Computed values

| crystal | space group | case | method | remark | isotropic hyperfine coupling constant of ¹⁷⁷Hf [MHz] | ¹⁷⁷Hf dipolar HFC A_dip (A∥ = A_iso + 2A_dip) [MHz] |
|---|---|---|---|---|---|---|
| monoclinic hafnium(IV) oxide | #14 | W(Hf) defect, charge 0, spin 1, about C1 symmetry, nucleus: Hf with 7 O at 2.05 to 2.24 Å, 3.42 Å from the atom with the most spin | DD-PBE0 on HSE06 geometries | hardly checked against measurements for such a metal; the isotropic part lacks core polarization | 5.33 | 0.20 |